Computed values

free-standing (112) slab of tetragonal (P42/nmc) Hf₀.₅Zr₀.₅O₂ with 8 cation layers, 1 peroxo-type O adatom(s) per 37 Å² surface cell on each side, layer-by-layer Hf/Zr ordering, indices of the 3.6 × 3.6 × 5.2 Å bulk cell by HSE06 on r²SCAN+rVV10 geometries (remark: this method missed its lab check; the k-mesh can miss a band edge) -> ionisation potential from the bulk valence band maximum averaged over the two faces 8.30 eV